Simulation summary

We ran G0W0@r²SCAN (with r²SCAN's spin-orbit coupling added) on ZnIn2Ga2As4Te (No. 8) and found that its computed least direct gap by G0W0 with spin-orbit coupling is 0.85 eV and its computed excess of the least direct gap over the band gap by G0W0 with spin-orbit coupling is 0.00 eV.
When mercury gallium telluride (No. 19) is calculated with G0W0@r²SCAN (with r²SCAN's spin-orbit coupling added), the computed least direct gap by G0W0 with spin-orbit coupling is 1.23 eV and the computed excess of the least direct gap over the band gap by G0W0 with spin-orbit coupling is 0.00 eV.
When LaNb3O6 (No. 182) is calculated with G0W0@r²SCAN (with r²SCAN's spin-orbit coupling added), the computed least direct gap by G0W0 with spin-orbit coupling is 2.19 eV and the computed excess of the least direct gap over the band gap by G0W0 with spin-orbit coupling is 0.00 eV.
When Al2GeO5 (Pnnm) is calculated with G0W0@r²SCAN (with r²SCAN's spin-orbit coupling added), the computed least direct gap by G0W0 with spin-orbit coupling is 7.18 eV and the computed excess of the least direct gap over the band gap by G0W0 with spin-orbit coupling is 0.00 eV.
When strontium metaborate (No. 60) is calculated with G0W0@r²SCAN (with r²SCAN's spin-orbit coupling added), the computed least direct gap by G0W0 with spin-orbit coupling is 8.33 eV and the computed excess of the least direct gap over the band gap by G0W0 with spin-orbit coupling is 0.08 eV.
When PtHfS4 (No. 10) is calculated with G0W0@r²SCAN (with r²SCAN's spin-orbit coupling added), the computed least direct gap by G0W0 with spin-orbit coupling is 1.89 eV and the computed excess of the least direct gap over the band gap by G0W0 with spin-orbit coupling is 0.26 eV.
When Ba2WO4(O2) (No. 14) is calculated with G0W0@r²SCAN (with r²SCAN's spin-orbit coupling added), the computed least direct gap by G0W0 with spin-orbit coupling is 5.05 eV and the computed excess of the least direct gap over the band gap by G0W0 with spin-orbit coupling is 0.00 eV.
When MgGeTeO6 (No. 102) is calculated with G0W0@r²SCAN (with r²SCAN's spin-orbit coupling added), the computed least direct gap by G0W0 with spin-orbit coupling is 3.87 eV and the computed excess of the least direct gap over the band gap by G0W0 with spin-orbit coupling is 0.00 eV.
We ran G0W0@r²SCAN (with r²SCAN's spin-orbit coupling added) on ordered Mg0.5Zn0.5Se (No. 31) and found that its computed least direct gap by G0W0 with spin-orbit coupling is 3.43 eV and its computed excess of the least direct gap over the band gap by G0W0 with spin-orbit coupling is 0.00 eV.
We ran G0W0@r²SCAN (with r²SCAN's spin-orbit coupling added) on Cs4ZnSb2 (R-3m) and found that its computed least direct gap by G0W0 with spin-orbit coupling is 2.04 eV and its computed excess of the least direct gap over the band gap by G0W0 with spin-orbit coupling is 0.07 eV.
When Ba2SrO3 (No. 71) is calculated with G0W0@r²SCAN (with r²SCAN's spin-orbit coupling added), the computed least direct gap by G0W0 with spin-orbit coupling is 4.12 eV and the computed excess of the least direct gap over the band gap by G0W0 with spin-orbit coupling is 0.00 eV.
We ran G0W0@r²SCAN (with r²SCAN's spin-orbit coupling added) on Pt2HfS6 (No. 162) and found that its computed least direct gap by G0W0 with spin-orbit coupling is 2.18 eV and its computed excess of the least direct gap over the band gap by G0W0 with spin-orbit coupling is 0.15 eV.